When decomposition of surface-bound cyclo[CH(SiI)CHCHCHCH] to surface cyclopentadienyl and surface SiI on Mo5Si3(110) terminated by Si is calculated with harmonic transition-state theory on rev-vdW-DF2 (remark: this method missed its lab check on barriers; the barrier may be far too high, as the path may not begin at the reactant's lowest pose), the common logarithm of the rate constant of the back reaction in s⁻¹ per site, at 300 °C and unit coverages is 9.6.
When SiH2I2* → SiHI2* + H* on CoSi(100) (Co/Si-terminated) with 0.6 nm⁻² of preadsorbed 1,4-diisopropyl-1,4-diazabutadiene (1.56 nm² cell, iPr-dad: 1,4-diisopropyl-1,4-diazabutadiene) is calculated with harmonic transition-state theory on RPBE//rev-vdW-DF2 (remark: an adsorbed state may be short-lived), the common logarithm of the rate constant of the back reaction in s⁻¹ per site, at 300 °C and unit coverages is 10.1.
When CH3CH2OH* → CH3CH2O* + H* on Ir(111) precovered with 2.9 CH2CHCH2/nm² (supercell area of 1.03 nm²) is calculated with harmonic transition-state theory on rev-vdW-DF2 (remark: this method missed its lab check on clean surfaces' barriers; the layer rearranges into a higher form than its reference, and a lower one may exist), the common logarithm of the rate constant of the back reaction in s⁻¹ per site, at 300 °C and unit coverages is 7.5.
When the reaction Rh(cod)(Cp)* → Rh(cyclo[CCHCHCHCH])(cod)* + H* on Rh(100) (cod: 1,5-cyclooctadiene) is calculated with harmonic transition-state theory on rev-vdW-DF2 (remark: this method missed its lab check on barriers; an adsorbate's ring lies on the surface, and has nearly left its metal), the common logarithm of the rate constant of the back reaction in s⁻¹ per site, at 300 °C and unit coverages is -13.7.
We ran harmonic transition-state theory on RPBE//rev-vdW-DF2 on the reaction SiH3CH3* → CH3* + SiH3* on Si-terminated tetragonal MoSi2(112) precovered with 6.5 CH3 per nm² (supercell area of 1.24 nm²) (remark: the surface itself rearranges; the layer rearranges into a higher form than its reference, and a lower one may exist; the layer has a lower arrangement that the search missed; the barrier may be far too high, as the path may not begin at the reactant's lowest pose; counts from the reactant's rearranged layer; the top may be too high, as its layer is in a higher form than the reactant's; may include a further rebuilding of the surface) and found that its common logarithm of the rate constant of the back reaction in s⁻¹ per site, at 300 °C and unit coverages is -5.5.
When splitting of Co(PF2)(PF3)* into Co(PF2)* + PF3* on the mixed aluminum/cobalt-terminated CoAl(110) surface is calculated with harmonic transition-state theory on rev-vdW-DF2 (remark: this method missed its lab check on barriers; a ligand is bound by another atom than usual; the saddle has no imaginary mode on a rigid slab; an earlier saddle may be higher), the common logarithm of the rate constant of the back reaction in s⁻¹ per site, at 300 °C and unit coverages is 10.1.
We ran harmonic transition-state theory on RPBE//rev-vdW-DF2 on scission of surface-bound Co(CH2CHCH2)(CO) into surface-bound Co(CO) and CH2CHCH2 on Co(0001) (remark: a ligand is bound by another atom than usual; DFT didn't follow the whole path) and found that its common logarithm of the rate constant of the back reaction in s⁻¹ per site, at 300 °C and unit coverages is 8.0.
We ran harmonic transition-state theory on r2SCAN+rVV10//rev-vdW-DF2 on the rearrangement of adsorbed Ta(NH3)F5 to adsorbed Ta(NH2)(HF)F4 on the N-terminated (10-11) surface of ε-TaN (remark: the same calculation in rev-vdW-DF2 missed its lab check on barriers; the barrier may be far too high, as the path may not begin at the reactant's lowest pose; only an estimate, as no saddle converged) and found that its log10 of the reverse rate coefficient in s⁻¹ at 300 °C is -1.1.
When dissociation of adsorbed Al(CH3CH(CH2)CH3)2(EtCp) into Al(CH3CH(CH2)CH3)(EtCp) and CH3CH(CH2)CH3, both adsorbed, on Al-terminated NiAl(100) is calculated with harmonic transition-state theory on rev-vdW-DF2 (remark: this method missed its lab check on barriers; an adsorbate's ring lies on the surface, and has nearly left its metal; no saddle was found on the path), the common logarithm of the rate constant of the back reaction in s⁻¹ per site, at 300 °C and unit coverages is 6.7.
We ran harmonic transition-state theory on RPBE//rev-vdW-DF2 on the elementary step Si3H8(ads) → SiH3SiHSiH3(ads) + H(ads) on CsCl-structured RuSi(110) terminated by both Ru and Si, at a trimethylenemethane precoverage of 2.1 nm⁻² (0.97 nm² cell, tmm: trimethylenemethane) (remark: the surface itself rearranges; a bond is so stretched that an adsorbate may be little more than its pieces; the layer rearranges into a higher form than its reference, and a lower one may exist; the barrier may be far too high, as the path may not begin at the reactant's lowest pose) and found that its common logarithm of the rate constant of the back reaction in s⁻¹ per site, at 300 °C and unit coverages is 8.9.
We ran harmonic transition-state theory on rev-vdW-DF2 on the dissociation of adsorbed SiH3Cl into adsorbed SiH3 and Cl on F-covered, Si-terminated tetragonal WSi2(112) (16.9 F nm⁻²) (supercell area of 1.24 nm²) (remark: this method missed its lab check on clean surfaces' barriers; the surface itself rearranges; the layer rearranges into a higher form than its reference, and a lower one may exist; the layer has a lower arrangement that the search missed; may include a further rebuilding of the surface) and found that its common logarithm of the rate constant of the back reaction in s⁻¹ per site, at 300 °C and unit coverages is -14.6.
When Al(CH3)3I* dissociating to Al(CH3)2I* + CH3* on Al/Cu-terminated θ-CuAl2 (101) is calculated with harmonic transition-state theory on rev-vdW-DF2 (remark: this method missed its lab check on barriers; an adsorbate has partly split), the common logarithm of the rate constant of the back reaction in s⁻¹ per site, at 300 °C and unit coverages is 1.9.
When the reaction Si2H6* → SiH3SiH2* + H* on Si-terminated IrSi(011) (axes b < a < c) precovered with 4.4 PF3 per nm² (supercell area of 1.57 nm²) is calculated with harmonic transition-state theory on r2SCAN+rVV10//rev-vdW-DF2 (remark: the same calculation in rev-vdW-DF2 missed its lab check on clean surfaces' barriers; the surface itself rearranges; a bond is so stretched that an adsorbate may be little more than its pieces; the saddle has no imaginary mode on a rigid slab), the common logarithm of the rate constant of the back reaction in s⁻¹ per site, at 300 °C and unit coverages is 5.1.
We ran harmonic transition-state theory on rev-vdW-DF2 on the reaction SiI3N(C(CH3)(NCH(CH3)2))(CH(CH3)2)* → iPr-amd* + SiI3* on Ni/Si-terminated NiSi(010) (axes b < a < c) (iPr-amd: N,N'-diisopropylacetamidinate) (remark: this method missed its lab check on barriers; an adsorbate has partly split; the surface itself rearranges; a lower path, on which other bonds change too, may exist; only an estimate, as no saddle converged; further bonds break past the saddle) and found that its common logarithm of the rate constant of the back reaction in s⁻¹ per site, at 300 °C and unit coverages is -16.9.
We ran harmonic transition-state theory on RPBE//rev-vdW-DF2 on the reaction Si3H8* → SiH3SiH2SiH2* + H* on Si-terminated C54-TiSi2(111) precovered with 1.7 C6H6 per nm² (1.82 nm² cell) (remark: an adsorbed state may be short-lived; the saddle is mainly another motion than the bond's breaking; may be too fast, as any rise to the separated fragments isn't counted) and found that its common logarithm of the rate constant of the back reaction in s⁻¹ per site, at 300 °C and unit coverages is 9.1.
When Ru(chd)* → Ru(cyclo[CH2CHCHCHCHCH])* + H* on Ru(10-15) (chd: 1,3-cyclohexadiene) is calculated with harmonic transition-state theory on RPBE//rev-vdW-DF2 (remark: an adsorbate's ring lies on the surface, and has nearly left its metal), the common logarithm of the rate constant of the back reaction in s⁻¹ per site, at 300 °C and unit coverages is 6.3.